First-principles data

the reaction 58 TiAl(s) + Ti(CH3CH(CH3)O)4(g) → 29 TiAl2(s) + 14 TiH2(s) + 12 TiC(s) + 4 TiO(s) was studied in r2SCAN+rVV10//rev-vdW-DF2 (remark: this method missed its lab check, putting depositions too far uphill), where its ΔE<sub>elec</sub> of reaction equals -41.89 eV, its thermodynamic driving force as ΔG of reaction at 200 °C, each gas at 1 bar equals -40.17 eV, its thermodynamic driving force as ΔG of reaction at 300 °C, each gas at 1 bar equals -39.31 eV and its thermodynamic driving force as ΔG of reaction at 400 °C, each gas at 1 bar equals -38.49 eV.
Within PBE0-D3(BJ)//ωB97X-D3(BJ), the reaction P(O)H<sub>2</sub>(g) → PH<sub>2</sub>(g) + O(g) (remark: not checked against measurements) is found to have a bond dissociation energy at 0 K of 4.59 eV.
Mo/Au(111) (single adatom, B step, triangular microfacet) was studied in transition-state theory on PBEsol with r2SCAN+rVV10's prefactor (remark: the same calculation in r2SCAN+rVV10 missed its lab check on barriers; the adatom is metastable, as it's lower once it enters or rearranges the surface), where its per-path rate constant for interlayer hopping down the step at 25 °C equals 2400 s⁻¹, its per-path rate constant for interlayer hopping down the step at 100 °C equals 150000 s⁻¹, its per-path rate constant for interlayer hopping down the step at 250 °C equals 1.6e+07 s⁻¹ and its per-path rate constant for interlayer hopping down the step at 400 °C equals 2.1e+08 s⁻¹.
Within r²SCAN, a Ga atom (bonded to 4 O; 2.59 Å from the defect) at interstitial H (charge -1; as H on metal; nearest metals In at 1.9 Å, In at 2.2 Å, Ga at 2.6 Å, Ga at 2.6 Å and Zn at 2.8 Å) in amorphous form of InGaZnO<sub>4</sub> (remark: such values missed their lab check; a learned potential made the glass; usually not the lowest form at this charge) is found to have a NQCC C_Q for Ga-71 of -10.1 MHz and an electric field gradient asymmetry parameter of 0.54.
A Ga atom (bonded to 5 O and 1 H; to 5 O without the defect; 1.97 Å from the defect) at interstitial H (charge -1; as H on metal; nearest metals Ga at 1.6 Å, Ga at 2.0 Å, Ga at 2.8 Å, In at 3.2 Å and In at 3.2 Å) in indium gallium oxide (amorphous, 1 In per 1 Ga) was studied in r²SCAN (remark: not checked against measurements; a learned potential made the glass; usually not the lowest form at this charge; without the cell's charged background, about 0.2 eV higher per unit of positive charge; with the core hole its sign may differ), where its initial-state ΔBE(Ga 1s) vs. the Ga mean in the defect-free film equals 0.20 eV and its initial-state contribution to the Ga 1s binding energy shift, referenced to the same atom with no defect present equals -0.11 eV.
H interstitial in amorphous Ga-Zn-O (Ga:Zn = 5:1) (independent structural model 8 with 174 atoms) was studied in DD-PBE0 + transition-state theory with r2SCAN prefactors (remark: a learned potential made the glass; the activation energy is too high, to judge by measurements), where its log10 of the defect diffusion coefficient in cm²/s for charge state +1 at 100 °C equals -19.0, its log10 of the defect diffusion coefficient in cm²/s for charge state +1 at 200 °C equals -15.2, its log10 of the defect diffusion coefficient in cm²/s for charge state +1 at 300 °C equals -12.7 and its log10 of the defect diffusion coefficient in cm²/s for charge state +1 at 400 °C equals -11.0.
Within RPBE//r2SCAN+rVV10, the reaction Zr* + 4 F* + PMe3(g) → Zr vacancy + ZrF4(PMe3)(g) at a top Zr atom (originally bonded to 6 F) on β-ZrF<sub>4</sub> (100) surface (lateral cell area of 1.54 nm²) (remark: not checked against measurements) is found to have an energy change of the overall reaction per etched atom of 0.13 eV.
the gas-phase reaction Bi(OEt)3 + H2O → Bi(OH)(OEt)2 + EtOH was studied in r2SCAN-D4//PBE0-D3(BJ) (remark: not checked against measurements), where its ΔrH(298 K) equals 0.8 kJ mol⁻¹.